[DFT-HSE06] CV2(001) slab [Pbcn, No. 60], film thickness 5.0 Å (remark: doubtful: it includes the strain energy of another functional's geometry): γ_surf = 3.4 J m-2
[DFT-PBEsol] CaIr4Si2(001) slab [P4_2/mnm, No. 136], film thickness 5.7 Å: γ_surf = 2.4 J m-2
[BEEF-vdW] MnPt2Al4 [R-3m], (10-11) surface, 10.8 Å film (remark: doubtful: it includes the strain energy of another functional's geometry): γ_surf = 1.7 J m-2
[MS-B86bl] IrNi [I41/amd], (001) surface, 11.2 Å film: γ_surf = 3.2 J m-2